DFT results

hydroxylated α-quartz SiO2(0001) surface with a geminal silanol density of 9.7 OH/nm², etch step (*O)2SiF2 + HF(g) → (*O)SiF3 + *OH (HF breaking the Si-O back bond, with a neighbouring group of the surface as the proton's relay), 1.44 nm² surface cell by r2SCAN+rVV10 (remark: not checked against measurements) → reactant adsorption energy before reaction (negative means binding) -0.70 eV